## TiN(100) (clean surface), reaction Mo(PhEt)2 → C16H19Mo* + H* (by C-H scission, on the surface's metal atoms; Mo(PhEt)2 = bis(ethylbenzene)molybdenum) at a full inhibitor layer of ethanol (bound by EtOH → C2H5O* + ½ H2; 6.7 per nm²), at a gas pressure of 10 Pa, in a 1.78 nm² simulation cell
transition-state theory on r²SCAN+rVV10 results
remark: not checked against measurements; no saddle was found; the products lie above the transition state; with estimated vibrations
log10 of the reaction probability at 250 °C: -21.7